First-principles data

transition-state theory on ωB97M-V//r²SCAN+rVV10 run on SiO2 (amorphous, dried, strained exposed Si, 1.4 free OH/nm²), (tert-butyl)phosphine adsorbed, 1.45 nm² cell (remark: not checked against measurements; one patch of a glass that a learned potential made; the slab has a lower form) finished: Arrhenius activation energy of molecular desorption (250 °C) = 1.07 eV, log10 of the rate constant of molecular desorption in s⁻¹ (150 °C) = 4.7, log10 of the rate constant of molecular desorption in s⁻¹ (250 °C) = 7.2, log10 of the rate constant of molecular desorption in s⁻¹ (350 °C) = 8.8, log10 of the rate constant of molecular desorption in s⁻¹ (450 °C) = 9.9
transition-state theory on ωB97M-V//r²SCAN+rVV10 run on a-Si3N4 slab terminated by NH2 (4.3 nm⁻²) and NH (4.3 nm⁻²), tetrakis(dimethylamido)hafnium adsorbed on a full inhibitor layer of butanoic acid (bound by nPrCOOH + NH2* → C4H7O2* + NH3; 4.3 per nm²), less one molecule per cell,, 1.16 nm² cell (remark: not checked against measurements; one patch of a glass that a learned potential made; the slab has a lower form; with estimated vibrations) finished: Arrhenius activation energy of molecular desorption (250 °C) = 0.72 eV, log10 of the rate constant of molecular desorption in s⁻¹ (150 °C) = 10.5, log10 of the rate constant of molecular desorption in s⁻¹ (250 °C) = 12.2